Computed values

Crystal & Space group & System & Theory & Ionisation energy [eV] \\
\hline
ordered Rb0.2Na0.8I & C2/m, no. 12 & (110) face, 8.8-Å-thick slab & r2SCAN & 6.08 \\